DFT results

LDA (VWN) run on SnTaSSe3 in P3m1 finished: theoretical energy gap = 0.00 eV